[r2SCAN meta-GGA] Cu4SnP10 (space group R3m): rigidity modulus = 59 GPa, elastic modulus = 136 GPa
[r2SCAN meta-GGA] Pr12Ni6Tl (space group Im-3): rigidity modulus = 17 GPa, elastic modulus = 46 GPa
[r2SCAN+rVV10] Na2CuAs (space group Cmcm): rigidity modulus = 22 GPa, elastic modulus = 55 GPa
[r2SCAN+rVV10] CsErSe2 (space group R-3m): rigidity modulus = 26 GPa, elastic modulus = 64 GPa
[r2SCAN meta-GGA] LaAuSn2 (space group P2_1/m): rigidity modulus = 31 GPa, elastic modulus = 79 GPa
[r2SCAN+rVV10] Li2MgH4 (space group Pbam): rigidity modulus = 32 GPa, elastic modulus = 75 GPa
[DFT (PBEsol)] Ti3Zn2N (space group P4132): rigidity modulus = 102 GPa, elastic modulus = 253 GPa
[r2SCAN meta-GGA] Fe3Co2 (space group R-3m): rigidity modulus = 108 GPa, elastic modulus = 272 GPa
[r2SCAN+rVV10] Ca4SbAsO (space group I4mm): rigidity modulus = 40 GPa, elastic modulus = 97 GPa
[r2SCAN meta-GGA] Heusler Pd2MnGe: rigidity modulus = 23 GPa, elastic modulus = 66 GPa
[r2SCAN meta-GGA] SrRu3O9 (space group P2_1/m): rigidity modulus = 85 GPa, elastic modulus = 209 GPa
[r2SCAN meta-GGA] HfIrZn (space group Cmcm): rigidity modulus = 79 GPa, elastic modulus = 206 GPa
[r2SCAN+rVV10] Ba2InTaO6 (space group Fm-3m): rigidity modulus = 92 GPa, elastic modulus = 233 GPa
[r2SCAN meta-GGA] SrAgTeF (space group P4/nmm): rigidity modulus = 23 GPa, elastic modulus = 60 GPa
[r2SCAN meta-GGA] ZnTi4N3 (space group P63/mmc): rigidity modulus = 126 GPa, elastic modulus = 312 GPa
[r2SCAN meta-GGA] Be2SiC2 (space group P-4m2): rigidity modulus = 232 GPa, elastic modulus = 513 GPa
[r2SCAN meta-GGA] Be3Al2Si6O18 (space group P6/mcc): rigidity modulus = 79 GPa, elastic modulus = 208 GPa; vs observed: shear modulus = 79.2 GPa (beryl, 298 K, Voigt-Reuss-Hill average)
[r2SCAN+U] Ti2VO5 (space group C2/c): rigidity modulus = 86 GPa, elastic modulus = 223 GPa
[r2SCAN meta-GGA] Ni5GeAs (space group P4/mmm): rigidity modulus = 65 GPa, elastic modulus = 175 GPa
[r2SCAN meta-GGA] Nd3Pt8Ga3 (space group C2/m): rigidity modulus = 38 GPa, elastic modulus = 104 GPa
[r2SCAN meta-GGA] Cr2F5 (space group C2/c): rigidity modulus = 33 GPa, elastic modulus = 81 GPa
[r2SCAN meta-GGA] Mg2V2O7 (space group C2/m): rigidity modulus = 45.1 GPa, elastic modulus = 119 GPa
[r2SCAN+U] LiLa2MoO6 (space group P21/c): rigidity modulus = 52 GPa, elastic modulus = 133 GPa
[r2SCAN meta-GGA] Sr2CuGaO3S (space group P4/nmm): rigidity modulus = 59 GPa, elastic modulus = 148 GPa